Calculated properties

PET-MAD-S 1.6 (machine-learned potential) run on Sn2GeSi (space group Pmm2) (remark: without LO-TO splitting) finished: highest Γ-point phonon frequency = 338 cm^-1
PET-OMAD-S (machine-learned potential) run on cadmium mercury zinc telluride CdHgZn2Te4 (space group P3m1) finished: cell volume per atom = 31.2 A^3/atom